Computed values

monoclinic Ge1 Hg1 Na2 O4 (C2/c) | HSE06 hybrid DFT | calculated VBM–CBM gap 2.58 eV
cubic C3 Sc3 Ta1 (I4132) | r2SCAN+rVV10 | volume 13.8 Å^3/atom
orthorhombic S1 V4 W5 (Cmcm) | DFT (PBEsol) | incompressibility 259 GPa
monoclinic Hf2 N11 Sc1 Ti6 (C2/m) | DFT (PBEsol) | mass density 6.42 g/cm³ | N(EF) 0.22 per eV per atom
monoclinic Cl6 N3 Nb4 Ti2 (C2/m), (001) facet | r2SCAN+D4 | surface energy σ 0.11 J m⁻²
tetragonal Mg1 Mo2 Si2 (P4/mbm), (110) facet | r2SCAN meta-GGA | surface energy σ 2.24 J m⁻²
rhombohedral N10 Zr9 (R-3m), (0001) facet | the study of a molecule's splitting in DFT (r2SCAN, on a path from the gas that only a learned potential relaxed) (remark: on the second side of (0001)) | ΔE‡_diss from H2O(g) (r²SCAN) 0.00 eV
monoclinic Ba3 N28 Si16 Y2 Zr2 (Cm) | r2SCAN meta-GGA | mass density 4.43 g/cm³ | signed distance to the hull of all other phases (positive above) 38 meV per atom | cohesion energy 6.01 eV per atom
hexagonal Ag1 Sn1 Yb1 (P-6m2) | r2SCAN meta-GGA | incompressibility 62 GPa
cubic Hf1 Ru2 Si1 (Fm-3m) | r2SCAN meta-GGA | incompressibility 247 GPa
hexagonal In3 La3 Pt2 Ru1 (P-6) | r2SCAN meta-GGA | heat of formation -0.86 eV per atom
Pd13Be11Ga2 (P4/mmm) | r2SCAN meta-GGA | mass density 8.90 g/cm³ | signed distance to the hull of all other phases (positive above) 22 meV per atom | cohesion energy 4.44 eV per atom | N(EF) 0.40 per eV per atom